formula, symmetry, system, functional, remark, result
cyclo[CH2CH2CH2CH2CH](ads) → cyclo[CH2CH2CH2CHCH](ads) + H(ads) over Al-terminated RuAl (100), -, -, optB88-vdW//rev-vdW-DF2, not checked against measurements, ΔrE for separately adsorbed species 0.22 eV
aqueous-phase silicon–oxygen bond cleavage by F⁻ in hydrogen silsesquioxane modeled as the SiH2(OH)–OSiH3 cluster, -, "with 3 extra explicit water molecules and 1 M etchant, via an associative route", r2SCAN-D4/SMD//B3LYP-D4, this method missed its lab check, "G_rel of the reactant complex (RC) at 25 °C, with the infinitely separated reactants set to zero 17.2 kJ/mol; relative Gibbs energy of TS1 (Si-F formation, 25 °C, separated reactants taken as zero) 38.3 kJ/mol; Gibbs free energy of the intermediate (adduct) relative to the separated reactants at 25 °C 19.9 kJ/mol; relative Gibbs energy of the post-reaction complex (25 °C, separated reactants as zero) 27.0 kJ/mol"
clean Co(0001), -, "ordered monolayer of the thiol C12H23F3S (R-SH → RS* + ½ H2, R = 12,12,12-trifluorododecyl), Γ = 3.17 molecules nm⁻², 1/cell", r2SCAN+rVV10 on rev-vdW-DF2 geometries, this kind of calculation missed its lab check; such changes were mostly too negative, work-function modification Δϕ due to the coating -1.01 eV
"F-transfer step from adsorbed SiF(CH3)2 to the Mo(110) surface, SiF(CH3)2* → Si(CH3)2* + F*", -, -, harmonic transition-state theory on rev-vdW-DF2, this method missed its lab check on barriers, "log10(k1/s⁻¹), forward step, T = 200 °C 8.0; log10(k1/s⁻¹), forward step, T = 300 °C 8.9; log10(k1/s⁻¹), forward step, T = 400 °C 9.6; log10 of the reverse rate constant in s⁻¹ at 300 °C, per site at unit coverages 8.9"
splitting of the Ge–Ge bond of the SiGe model cluster Ge(GeH3)(SiH3)(OH)-GeH3 in water with HF2⁻ as the etching species, -, "3 additional explicit water molecules, 1 M etchant, direct pathway without adduct formation", PBE0-D3(BJ)/SMD//B3LYP-D4, this method missed its lab check; the change with temperature is unreliable; ωB97M-V's barriers for Ge and SiGe are far above those from measured etch rates, base-10 logarithm of the per-bond Eyring rate in s⁻¹ at 80 °C and an etchant concentration of 1 mol L⁻¹ -11.1
"α-phase Al2O3(0001) surface after hydroxylation, with an areal density of bridging OH of 15.3 nm⁻²", -, "reaction OH* + EtSH → SEt* + H2O (surface group's replacement), 1.37 nm² surface cell", r2SCAN+rVV10, not checked against measurements; the product isn't quite the equation's, "reaction energy with both reactants and products at infinite separation 2.53 eV; reaction energy ΔE, separated reactants → adsorbed products (before desorption) 1.53 eV; product desorption energy 1.00 eV"
amorphous SiO2 with 4.1 Si-CH3 groups/nm², -, "C atom (in C2H4; bonded to 2 H and C, and to Si of the surface) of reacted C2H4 (turned into C3H7 (with CH3 from the slab, on Si)), surface concentration Γ = 0.69 nm⁻²", PBEsol ΔSCF on r2SCAN+rVV10 geometries, "its lab check passed, but had no case like this; one small patch, and a learned potential made the glass; other products may be lower", carbon 1s ionisation energy referred to the adsorbate-free surface's vacuum level after calibration against a single measured line 289.41 eV
3 H added to a Ga vacancy near the interface of a-Al2O3 deposited on a-InGaZnO4, -, "d_int = 0.4 Å (in a-InGaZnO4, from interface #1)", r²SCAN, one site in one model; includes a wider rearrangement of the stack; not checked against measurements, "E_bind(3 H) referenced to free atoms, positive for binding, q = +2 for both initial and final states 12.76 eV; E_bind(3 H) referenced to free atoms, positive for binding, q = +1 for both initial and final states 12.04 eV; E_bind(3 H) referenced to free atoms, positive for binding, q = 0 for both initial and final states 13.65 eV; passivation energy gain relative to 3 free H atoms (positive = bound), for the Fermi level at EV in a-InGaZnO4 13.82 eV; Eb relative to 3 free H atoms (positive if bound), EF at midgap of a-InGaZnO4 12.93 eV"
interstitial Cl in amorphous In-Ga-Zn oxide (In:Ga:Zn = 1:1:2), -, "mean over sites, Fermi level at the conduction band minimum, against ½Cl2", HSE06 (relaxed in HSE06), a learned potential made the glass; not checked against measurements, formation energy of the defect in the -1 charge state -1.01 eV
gaseous OsMe3, -, name: trimethylosmium, ωB97X-D3(BJ), -, Os–C distance (center to ligand) 2.013 angstrom; C–Os–C valence angle 111 °
Hf0.5Zr0.5O2 in the tetragonal P42/nmc phase with 9.38% gallium and 9.38% vanadium substitution on the cation sublattice, -, "zero stress, one Hf13Zr13Ga3V3O64 special quasirandom structure (SQS)", r2SCAN+rVV10, "the tetragonal cell is distorted, and is tetragonal only on average", "CN_eff(Ga) 4.1; d_mean(Ga), bond length 1.883 angstrom; CN_eff(Hf) 6.3; d_mean(Hf), bond length 2.116 angstrom; CN_eff(Zr) 6.2; d_mean(Zr), bond length 2.126 angstrom"
"Si–Cu pair (neutral atoms, isolated)", -, "most stable electronic state found, E = 0 for the dissociated atoms", scalar-relativistic ωB97M-V, not checked against measurements, V(r = 1.1 Å) 33.70 eV; V(r = 1.2 Å) 21.10 eV; V(r = 1.3 Å) 13.09 eV; V(r = 1.4 Å) 7.828 eV; V(r = 1.5 Å) 4.120 eV; V(r = 1.6 Å) 1.632 eV
rhombohedral Sn3Sr, R-3m, cell and coordinates from the r²SCAN meta-GGA, r²SCAN, -, G/A (ballistic) across (0001) 0.280 ×10¹⁵ S/m²; G/A (ballistic) across (10-10) 0.258 ×10¹⁵ S/m²; G/A (ballistic) across (11-20) 0.263 ×10¹⁵ S/m²; G/A (ballistic) across (10-11) 0.259 ×10¹⁵ S/m²
monolayer NbOCl2 in the NbOI2 structure, -, "at +4% strain along the metal-oxygen chain axis with the other axis held, relaxed from a polar start", r2SCAN+rVV10, this method missed its lab check, polar displacement of the metals along the metal-oxygen chain axis 0.236 Å
diamond cubic Si, -, "Ge(i), charge +2, atom: Si with 4 Si at 2.35 to 2.45 Å and 1 Ge at 2.50 Å, 2.5 Å from the defect", PBEsol ΔSCF on r2SCAN geometries, such values missed their lab check; one k-point can split like atoms by about 0.3 eV; the frozen core may make Si's shifts 10 to 20% too large, Si 2p core-electron binding energy shift (ΔCEBE) relative to the pristine lattice 0.97 eV
gas-phase dissociation Pt(acac) → Pt + acac, -, acac: acetylacetonato, r2SCAN-D4//ωB97X-D3(BJ), not checked against measurements; a ground state's spin is unsure, BDE at 0 K 3.11 eV
CdSe, P63mc, "inversion domain boundary of the type IDB* on (11-20), after sliding sideways from the ideal structure", r²SCAN, -, dilatation normal to the fault plane 0.126 angstrom
pristine (100) face of TiN, -, "ordered monolayer of the phosphonic acid C11H25O3P (R-PO(OH)2 → RPO3H* + ½ H2, R = undecyl), Γ = 4.48 molecules nm⁻², 2/cell", optB88-vdW on rev-vdW-DF2 geometries, not checked against measurements; noisy by about 0.05 eV, work function of the bare surface 3.18 eV
N atom adsorbed on Ru(0001) at a N precoverage of 5.9 nm⁻², -, surface cell area 1.02 nm², rev-vdW-DF2, -, q_Bader(ads) -0.78 e; adsorption-induced work function change 0.12 eV; ω_max of the adsorbate (harmonic) 602 cm-1
the reaction CH3CH2OH* → CH3CHOH* + H* on Rh(111) precovered with 9.9 CO per nm², -, 1.01 nm² cell, r2SCAN+rVV10//rev-vdW-DF2, "the same calculation in rev-vdW-DF2 missed its lab check on clean surfaces' barriers; the barrier may be too high, as the path starts above the reactants' lowest state; the barrier may be too low, as DFT didn't follow the whole path; any barrier to entering the layer is left out; the slab's lower magnetic state isn't used", apparent activation energy relative to the gas-phase reactant -0.31 eV
the reaction CH3NH* → CH2NH* + H* on Co/Si-terminated CoSi(100), -, -, harmonic transition-state theory on optB88-vdW//rev-vdW-DF2, the same calculation in rev-vdW-DF2 missed its lab check on barriers, "log10(k1/s⁻¹), forward step, T = 200 °C 3.6; log10(k1/s⁻¹), forward step, T = 300 °C 5.2; log10(k1/s⁻¹), forward step, T = 400 °C 6.3; log10 of the reverse rate constant in s⁻¹ at 300 °C, per site at unit coverages 8.1"
Mg solute at the Σ9 (111)/(-1-15)[1-10] asymmetric tilt GB in fcc Cu, -, one segregated atom for every 1.00 nm² of boundary, r²SCAN, not checked against measurements, "solute segregation energy at the fracture surface, lowest-energy site of both surfaces, relative to a substitutional site in bulk Cu (negative means attraction to the surface) -0.82 eV"
amorphous InGaZnO4 of low density (4.75 g/cm³), -, "O atom (neighbours Ga at 1.82 Å (which has 4 O), In at 2.09 Å (4 O), In at 2.13 Å (3 O); 3.35 Å from the defect) at an O vacancy holding one H (charge -1; as H on metal; the missing O was bonded to 1 In, 1 Ga and 1 Zn; nearest metals In at 2.0 Å, Zn at 2.0 Å, Ga at 2.0 Å, Ga at 3.0 Å and Zn at 3.7 Å)", r²SCAN, "not checked against measurements; a learned potential made the glass; it may ionize in a larger cell; metals trap two of the electrons, and in HSE06 such forms are almost never as stable as charge +1; without the cell's charged background, about 0.2 eV higher per unit of positive charge; with the core hole its sign may differ", "initial-state ΔBE(O 1s) vs. the O mean in the defect-free film -0.47 eV; ΔEB(O 1s, initial state) with respect to the same site in the defect-free cell -0.56 eV"
L21 InAg2Sc, -, cell and coordinates from the r²SCAN meta-GGA, PBEsol + Boltzmann transport with a constant mean free path, the same calculation in r2SCAN missed its lab check; the mean Hall coefficient's sign depends on the scattering that is assumed, low-field ordinary Hall constant at 295 K (positive if hole-like) 1.47 ×10⁻¹⁰ m³/C
layer of (100)-oriented o-HfO2 with an amorphous Al2O3 underlayer, -, Hf atom (bonded to 7 O at 2.04 to 2.28 Å; 6.4 Å into the orthorhombic HfO2 from the interface) in a stack, r2SCAN ΔSCF on HSE06 geometries, atoms' shifts narrowly missed their lab check; one small model of the interface; the frozen core made Hf's shifts 21% too large in test molecules, Hf 4f BE shift (vs. mean line inside orthorhombic HfO2) 0.02 eV
gas-phase dissociative electron attachment e⁻ + n-C3F7OCF=CF2 → CF3CF2CFOCFCF2⁻ + F, -, parent molecule: perfluoro(propyl vinyl ether), ωB97M-V//ωB97X-D3(BJ), not checked against measurements, thermodynamic threshold (T = 0 K) 2.74 eV
tetragonal Be12Pd, I4/mmm, cell and coordinates from the r²SCAN meta-GGA, HSE06, -, G/A (ballistic) across (001) 0.395 ×10¹⁵ S/m²; G/A (ballistic) across (100) 0.307 ×10¹⁵ S/m²; G/A (ballistic) across (110) 0.285 ×10¹⁵ S/m²; G/A (ballistic) across (101) 0.383 ×10¹⁵ S/m²; G/A (ballistic) across (111) 0.373 ×10¹⁵ S/m²
Ge in place of one Ni atom in the top plane of the ferromagnetic Ni(100) surface, -, -, rev-vdW-DF2, -, height of the germanium atom over the uppermost atoms of the pristine surface 0.16 angstrom; Ge displacement from the ideal lattice site 0.16 angstrom; d_min(Ge–Ni) 2.46 angstrom; Bader charge on Ge 0.15 e; change in the slab's magnetic moment -2.1 μB; largest shift in a host atom's position 0.02 angstrom
polar orthorhombic (Pca21) HfO2, -, "(111)-oriented film, ε = +1% (biaxial), monodomain, x1 along the long cell axis, x3 along P referenced to fluorite", r2SCAN+rVV10, not checked against measurements, stiffness matrix element C11 379 GPa; stiffness matrix element C22 411 GPa; stiffness matrix element C33 403 GPa; stiffness matrix element C23 128 GPa; stiffness matrix element C13 105 GPa; stiffness matrix element C12 141 GPa
uncharged aqueous species [Cu(C2H7NO)(OH)], -, "linear, singlet, ligand bound by 1 amine N, protonated at alcohol O; ligand, in any protonation state: ethanolamine", B3LYP-D4/C-PCM with no outer waters, -, Cu-N(amino) bond length 1.930 angstrom; Cu–OH bond length 1.846 angstrom
Ni(CO)4 adsorbed at the bare (110) facet of NiAl, -, "molecular adsorption, coverage 1.08 nm⁻²", r2SCAN+rVV10, "partly dissociated, with a bond stretched by over 18%; at best metastable, as a reacted form is lower in r2SCAN+rVV10", "min. d(Ni–Al), adsorbate Ni to surface Al 2.67 angstrom; d(Ni_ads–Ni_surf), shortest 2.51 angstrom; min. d(C–Ni), adsorbate C to surface Ni 1.78 angstrom; largest change in d(Ni–C) from the free to the adsorbed molecule 0.343 angstrom; largest change in d(C–O) from the free to the adsorbed molecule 0.026 angstrom"
Al-terminated θ-CuAl2(001) roughened by 0.5 monolayer of its own atoms on random lattice sites, -, "average of 2 samples, 144 Å² surface supercell", r2SCAN + Boltzmann transport, this method missed its lab check on pure metals, "surface diffuseness 1 − p (0 = fully specular) 0.735; slope of film resistivity versus inverse thickness per surface, thick-film limit 14.62 μΩ cm nm"